{"formula": "O vacancy with one H inside, in amorphous InZnO (cation ratio In:Zn = 1:3)", "case": "sample of 21 electron-trapping sites, Fermi energy at the conduction band edge", "xc": "DD-PBE0", "remark": "a learned potential made the glass; not checked against measurements", "fraction of sites where charge state +1 has the lowest formation energy [%]": 100}
{"formula": "V_O containing one H in amorphous In_5Ga_1Zn_6O_x", "case": "sample of 18 electron-trapping sites, Fermi energy at the conduction band edge", "xc": "HSE06 (relaxed in HSE06)", "remark": "a learned potential made the glass; not checked against measurements", "fraction of sites where charge state +1 has the lowest formation energy [%]": 100}